Computed values

free-standing α-Al2O3(0001) slab (corundum, R-3c) with 8 cation layers, each surface loses 1 O per 20 Å² cell and gains 2 Cl per O lost, hkl referred to a 4.8 × 4.8 × 13.0 Å cell by r²SCAN+rVV10 (remark: not checked against measurements) → effective co-ordination number of cation layer 1, counting inwards from each face and averaging the two 4.9, effective co-ordination number of cation layer 2, counting inwards from each face and averaging the two 5.6, effective co-ordination number of cation layer 3, counting inwards from each face and averaging the two 5.8, effective co-ordination number of cation layer 4, counting inwards from each face and averaging the two 5.8
4H-SiC, carbon self-interstitial paired with a hydrogen interstitial defect, 4H polytype, charge 0, spin 1/2, about Cs symmetry, nucleus: C with 1 H at 1.09 Å, 1 C at 1.40 Å and 2 Si at 1.81 Å, part of the defect, 1.4 Å from the atom with the most spin by DD-PBE0 on HSE06 geometries → ¹³C isotropic hyperfine parameter a_iso -9.83 MHz, axial component b of the carbon-13 hyperfine tensor (A∥ = a + 2b) 8.77 MHz, site spin magnetisation (Voronoi-cell integration) 0.065 electrons
CH3C on Ru(10-15) by rev-vdW-DF2 (remark: this method missed its lab check) → formation energy relative to CH4(g) and H2(g) 0.95 eV
vacancy-compensated Li-doped wurtzite Zn0.67Mg0.33O (Li on 8.33% of cation sites, vacancies on 4.17% of O sites), relaxed lattice parameters and positions (zero stress), one Zn28Mg16Li4O46 SQS, no configurational averaging by DFT-HSE06 (remark: not checked against measurements) → κ⊥ (static, perpendicular to c, fixed strain) 6.81, static relative permittivity εr along c at constant strain 7.94
amorphous In-Zn-O with In:Zn = 1:3, Zn atom (neighbours O at 1.94, 1.97, 1.98 and 2.11 Å; nearest metal Zn at 2.80 Å; 2.64 Å from the defect) at an O vacancy (charge +2; the missing O was bonded to 2 In and 2 Zn; nearest metals In at 2.1 Å, Zn at 2.6 Å, Zn at 2.6 Å, In at 2.7 Å and Zn at 3.2 Å) by HSE06 on r²SCAN geometries (remark: such values missed their lab check; a learned potential made the glass; includes a lasting rearrangement of the glass; the sign means little, as η is near 1) → C_Q (e²qQ/h) of ⁶⁷Zn -15.1 MHz, quadrupolar asymmetry parameter ηQ 0.98
wurtzite GaN with Mg on 16.7% of the cation sites and Ti on 16.7% of the cation sites, (0001) film at 0% biaxial strain, one quasi-random Ga32Mg8Ti8N48 cell by r²SCAN+rVV10 → mean basal-plane Born effective charge of Ga (⊥ c) 2.73 e, mean BEC of Ga along c 2.84 e, mean basal-plane Born effective charge of Mg (⊥ c) 1.91 e, mean BEC of Mg along c 2.08 e, mean basal-plane Born effective charge of Ti (⊥ c) 3.51 e, mean BEC of Ti along c 3.79 e
an isolated pair of neutral Cu and Pb atoms, lowest electronic state found, spin-unrestricted by scalar-relativistic Hartree-Fock (remark: unlike r2SCAN's) → number of excess majority-spin electrons at a distance of 1.6 Å 3, number of excess majority-spin electrons at a distance of 1.8 Å 3, number of excess majority-spin electrons at a distance of 2 Å 3, number of excess majority-spin electrons at a distance of 2.2 Å 3
amorphous SiO2 with 4.1 OH/nm², dicarbonyl(cyclopentadienyl)cobalt adsorbed, slab cell with a surface area of 1.45 nm² by transition-state theory on optB88-vdW//r²SCAN+rVV10 (remark: not checked against measurements; one patch of a glass that a learned potential made; the slab has a lower form) → Arrhenius E_des for intact molecular desorption at 250 °C 1.01 eV, 150 °C rate constant for desorption as the intact molecule, as log10(k/s⁻¹) 5.5, 250 °C rate constant for desorption as the intact molecule, as log10(k/s⁻¹) 7.8, 350 °C rate constant for desorption as the intact molecule, as log10(k/s⁻¹) 9.3, 450 °C rate constant for desorption as the intact molecule, as log10(k/s⁻¹) 10.4
amorphous Ga-Zn-O with Ga:Zn = 2:1, Ga atom (bonded to 4 O; 2.80 Å from the defect) at an O vacancy holding two H (charge +2; as one H on metal and a hydroxyl; the missing O was bonded to 3 Ga; nearest metals Ga at 1.6 Å, Ga at 2.0 Å, Ga at 2.3 Å, Zn at 3.1 Å and Ga at 3.2 Å) by LAK on r²SCAN geometries (remark: such values missed their lab check; a learned potential made the glass) → ⁷¹Ga quadrupole coupling constant (C_Q) -9.6 MHz
zincite (ZnO), zinc-site germanium, charge-state-specific ground-state geometry by DD-r²SCAN (remark: not checked against measurements) → lowest principal value of the defect elastic dipole, q = +2, Fermi energy at the valence-band maximum (expansion positive) 3.8 eV, intermediate principal double-force moment of the defect (elastic dipole, positive = expansive), charge +2, Fermi level at the top of the valence band 6.0 eV, largest principal value of the elastic dipole tensor in charge state +2 with the Fermi level at the VBM (positive for lattice expansion) 6.0 eV
e + SnH2(pyridine) → SnH(pyridine) + H⁻ (dissociative attachment, gas phase), py: pyridine by r²SCAN-D4//ωB97X-D3(BJ) (remark: not checked against measurements) → thermochemical threshold Eth(0 K) 1.88 eV
the gas-phase dissociation Al(SiH3)Cl⁻ → AlCl + SiH3⁻ by ωB97M-V//ωB97X-D3(BJ) (remark: not checked against measurements) → reaction energy for dissociation at 0 K 1.38 eV